[HSE06 ΔSCF on r2SCAN+rVV10 geometries] bare monoclinic ZrO2(-111), Si atom (in Cl2HSi; bonded to H and 2 Cl, and to O of the surface) of reacted SiHCl3 (split into Cl2HSi (on O and Zr) and Cl (on Zr)), coverage 0.75 per nm² (remark: not checked against measurements; other products may be lower): shift in silicon 2p3/2 binding energy from that of silicon bonded to H and 3 Cl in SiHCl₃ vapour = -1.30 eV